Calculated properties

Calculations on Sc4Au3Ga (R-3m) with DFT (r2SCAN) yield a volume of 19.3 Å³ per atom.
Calculations on Cs2KIn3F12 (R-3m) with DFT (r2SCAN) yield an energy of formation of -2.93 eV per atom.